Computed values

compound	symmetry	method	result
SrNiCuAl5	Imm2	DFT (r2SCAN)	plasma frequency 5.14 eV; rms Fermi velocity 8.33 ×10⁵ m/s; resistivity times mean free path 16.1 ×10⁻¹⁶ Ω m²; lowest plasma frequency 4.61 eV; highest plasma frequency 5.80 eV; resistivity times mean free path along best axis 13.2 ×10⁻¹⁶ Ω m²
Ba2Pd3Ga5	Ibam	DFT (r2SCAN)	states at the Fermi level 0.42 per eV per atom
Tl2MoBr4Cl2	C2/m	r2SCAN+U+rVV10	electron mass (at 19° from a) 0.81 m_e; electron mass (at 19° from the normal to the ab plane) 1.2 m_e
BiXeF7	P2_1/c	r2SCAN+rVV10	quadrupole coupling size (Xe) 718 MHz; highest NQR line (Xe) 359 MHz
KMgCo2Cl8	P-1	r2SCAN+U+rVV10 shifted to the HSE06 gap	theoretical onset above band gap 0.04 eV; onset of direct absorption at 10 per μm 0.49 eV; direct absorption at 589 nm 4.6 per μm; efficiency of an ideal solar cell 0.5 μm thick by direct absorption 9.3 %
Ba2V4Te3O18	C2/c	DFT (r2SCAN)	formation energy -2.26 eV per atom
MgZn2N2	P-3m1	hybrid DFT (HSE06)	theoretical least direct gap 1.45 eV; theoretical band gap with spin-orbit coupling 1.44 eV
La2MgNi3Sb4	P-4m2	DFT (r2SCAN)	formation energy -0.72 eV per atom